Simulation summary

Calculations on β1-Cu₃Al with rev-vdW-DF2 yield an electronic density of states near the Fermi level (within about 0.2 eV) of 0.267 states/eV per atom and a Fermi-surface average of v_F of 11.88 10⁵ m/s. With PBEsol+D3, we obtain for Na2Te (space group P4/nmm) a formation energy per atom of -0.9 eV per atom. Experiment gives Na2Te (cubic, Fm-3m) a formation enthalpy of -334.7 kJ/mol (298 K). With PBEsol+DMFT, we obtain for orthorhombic CoMo₃ (space group Immm, orthorhombic) (under uniaxial strain of -0.5% in the [001] direction) a theoretical bandgap energy of 0.0 eV. Calculations on SnGeSi4 (space group Imm2) with PET-OMAD-S (machine-learned potential) yield a formation energy per atom of 0.1 eV per atom. With DFT-HSE06, we obtain for trigonal SrCa₂O₃ (space group P3̄m1, trigonal) (at 6 gigapascals) a theoretical E_g^dir of 5.234 eV. Calculations on monoclinic Ba₄AsSe₂I (space group P2/m, monoclinic) with DFT-HSE06 yield a formation energy per atom of -1.9 eV per atom. Calculations on orthorhombic Pb₃Ge₅ (space group Amm2, orthorhombic) (+2.25% biaxial strain in (010), no Poisson relaxation) with DFT-PBEsol (remark: without LO-TO splitting) yield a highest phonon wavenumber at q = 0 (without LO–TO splitting) of 221 1/cm. Calculations on Ba2Lu2O5 (space group P4/mmm) (+3% biaxial strain in the (001) plane, other dimensions held) with DFT-r2SCAN yield a total energy per atom referenced to zero strain of 26.84 meV/atom and a mean in-plane normal stress in the tension-positive convention of 7.782 GPa. With DFT-r2SCAN, we obtain for rhombohedral B₇P₂As₃Sb₂ (space group R3m, rhombohedral) an orientationally averaged effective hole mass (harmonic average) of 0.288 m0. Calculations on Hf2WN3 (space group Immm) with DFT-HSE06 yield a formation energy per atom of -1.1 eV per atom. Calculations on rhombohedral RbIF₆ (space group R3̄m, rhombohedral) with HSE06+BSE yield a lowest direct exciton binding energy of 2.309 eV, a lowest dipole-allowed exciton energy of 2.961 eV and a BSE refractive index at 589 nm of 1.726. Calculations on triclinic Ag₂AlAsS₄ (space group P1, triclinic) (+1.6% (001) biaxial strain) with HISS (remark: doubtful: the cells may differ in a second way, such as a distortion that only some of them made, so their differences needn't come from the stated change) yield a theoretical bandgap energy of 3.0 eV.